Calculated properties

When Zr₆Cr₃CuIr₂ (space group Cmmm) is calculated with DFT (r2SCAN) (remark: without LO-TO splitting), the highest-frequency Γ mode without LO–TO splitting is 227 cm^-1.
We ran DFT (r2SCAN) on Fr2CuAgO4 (space group Amm2) (+3% uniaxial strain along [100], other dimensions held) (remark: without LO-TO splitting) and found that its highest-frequency Γ mode without LO–TO splitting is 614 cm^-1.